Simulation summary

According to r²SCAN-D4//ωB97X-D3(BJ), the gas-phase dissociative ionization e⁻ + B(CF3)3 → B(CF3)2⁺ (rearranged) + CF3 + 2 e⁻ (remark: not checked against measurements) has a thermochemical threshold at 0 K of 9.80 eV.
At the GGA-PBEsol level, the band of the C-H stretch of CH3 bonded to O (one mode per cell) at the reacting site after the step O-H* + Hf(MeCp)2Me(OMe) → O-Hf(MeCp)2(OMe)* + CH4 on hydroxylated α-Al2O3(0001) slab bearing 15.3 bridging OH per square nanometer of surface (1.4 nm² cell) (remark: not checked against measurements; the product may have lower forms) shows an infrared intensity I_⊥ (per cell, field perpendicular to the surface plane) of 18 km/mol.
According to HSE06 on r²SCAN geometries, an In atom (bonded to 5 O; 3.59 Å from the defect) at interstitial H (charge -1; as a hydroxyl; nearest metals Zn at 2.4 Å, Zn at 2.5 Å, Zn at 2.7 Å, In at 3.2 Å and Ga at 3.3 Å) in low-density amorphous InGaZnO4 (5.53 g/cm³) (remark: such values missed their lab check, which had only other elements; a learned potential made the glass; it may ionize in a larger cell; metals trap two of the electrons, and in HSE06 such forms are almost never as stable as charge +1; includes a lasting rearrangement of the glass) has an indium-115 quadrupolar coupling C_Q of 207 MHz.
At the transition-state theory on RPBE//r²SCAN+rVV10 level, the reaction Cl* + H* → HCl(g) (recombinative desorption) at neighbouring atoms of two dimers in one row (Ge-Cl and Ge-H) on otherwise H-covered Ge0.875Sn0.125(001)-2×1, strained to the lattice of Ge (−1.9%) (2.56 nm² cell) (remark: r2SCAN+rVV10 missed its lab check on barriers; one random arrangement of the alloy; the products lie above the transition state; the saddle may be that of another motion) shows a log10[k(300 °C)/s⁻¹] of -0.2, a log10[k(400 °C)/s⁻¹] of 1.9 and a log10[k(500 °C)/s⁻¹] of 3.4.
At the r²SCAN level, an O atom (bonded to 4 In; 3.16 Å from the defect) at an O vacancy (charge 0; the missing O was bonded to 3 In and 1 Ga; nearest metals Ga at 1.6 Å, In at 1.8 Å, In at 2.4 Å, In at 2.7 Å and In at 3.4 Å) in amorphous phase of In-Ga-Zn-O with 3:1:1 cation stoichiometry (remark: such values missed their lab check; a learned potential made the glass) shows a C_Q(¹⁷O) of 1.64 MHz and a quadrupole asymmetry parameter η of 0.47.
According to HSE, a Cr substitutional on Be in alpha-beryllia (remark: this charge state isn't settled) has a distance between Cr and its nearest neighbor O in the -1 charge state of 1.98 angstrom, a chromium displacement from the lattice site in the -1 charge state of 0.06 angstrom, a distance between Cr and its nearest neighbor O in the -2 charge state of 1.97 angstrom and a chromium displacement from the lattice site in the -2 charge state of 0.12 angstrom.
According to rev-vdW-DF2, CH2C(O)CHCHCHCHCH/Mo(110) has a shortest adsorbate-to-substrate C–Mo bond distance of 2.16 angstrom, a shortest adsorbate-to-substrate H–Mo bond distance of 2.08 angstrom, a shortest adsorbate-to-substrate O–Mo bond distance of 2.12 angstrom, a d(C–H) in the adsorbate of 1.15 angstrom, a longest C–C bond in the adsorbed species of 1.47 angstrom and a d(C–O) in the adsorbate of 1.37 angstrom.
According to ωB97M-V//ωB97X-D3(BJ), the gas-phase dissociation ZrCpF2⁻ → ZrF2 + Cp⁻ (remark: not checked against measurements; a ground state's spin is unsure) has a dissociation energy D_0 of 3.34 eV.